Calculated properties

At the SevenNet-l3i5 (machine-learned potential) level, Cu6PNbS8 in P-4m2 (remark: without LO-TO splitting) shows a highest zone-center phonon of 440 cm⁻¹.
At the r²SCAN level, GaNbTiHf in P4mm (on the lattice of HfTiNbSn) shows an elastic constant C13 of 69.07 GPa, an elastic constant C33 of 133.2 GPa, an elastic constant C44 of 52.64 GPa, a Poisson's ratio (Hill average) of 0.323, a longitudinal speed of sound in a polycrystal of 4.024 km/s and a transverse speed of sound in a polycrystal of 2.059 km/s.
At the PET-OMat-S (machine-learned potential) level, Co3IrZr2 in R-3m shows an elastic constant C44 of 86.78 GPa, a Poisson's ratio (Hill average) of 0.301, a longitudinal speed of sound in a polycrystal of 5.261 km/s, a transverse speed of sound in a polycrystal of 2.808 km/s and an elastic Debye temperature of 382.5 K.
According to WC, Ti3CrC2N2 in P3m1 has a density of states within about 0.2 eV of the Fermi level of 0.624 states/eV per atom.
According to GGA-PBEsol, Mg2Hg3S4Se in I-4m2 has a density of 5.697 g/cm³, a mean distance to the nearest neighbour of 2.513 Å, a lattice constant a of 4.155 Å, a lattice constant c of 28.96 Å and a mean distance from the Hg site to its 4 nearest neighbours of 2.550 Å.
At the rSCAN level, Hg5Cu4Mn in P4/mmm (remark: doubtful: it includes the strain energy of another functional's geometry) shows a formation energy of 0.16 eV per atom.
According to MACE-MPA-0 (machine-learned potential), HfTa4MoSi4 in P4/m has a shear modulus (Hill average) of 119.8 GPa, a Young's modulus (Hill average) of 304.1 GPa, an elastic constant C11 of 372.4 GPa, an elastic constant C12 of 140.4 GPa, an elastic constant C13 of 158.4 GPa and an elastic constant C33 of 318.4 GPa.
According to GGA-PBEsol, SnZrSe2S2 in P-4 (+1.6% biaxial strain in the (110) plane) has an electron effective mass of 0.65 electron masses.